## SnSrK2Br6 [R3], neutral K(i), 30-atom cell, μi = μi(pure element)
PBEsol+D3(BJ) results
remark: doubtful: it includes the strain energy of another functional's geometry
formation energy E_f: -0.61 eV